Ga–O bond cleavage in Ga(OH)$_{2}$(H$_{2}$O)-OGa(OH)$_{2}$(H$_{2}$O) (a cluster model of Ga$_{2}$O$_{3}$) by F⁻ in aqueous solution, microsolvated by 3 extra waters, 1 mol/L etchant, metal binds the entering ligand first; ωB97M-V/C-PCM//B3LYP-D4 (remark: this method missed its lab check; the metal has fewer neighbors than in many solids, so may react far more easily than its film; the metal may hold too few waters; ωB97M-V's barriers on metals are below measured ones; forms with a further bridge, which can be much lower, were left out); ΔG‡(25 °C, largest rise from reactants or any earlier minimum): 24.9 kJ/mol; log10 of the Eyring rate constant per bond (s⁻¹) at 25 °C and 1 M etchant: 8.4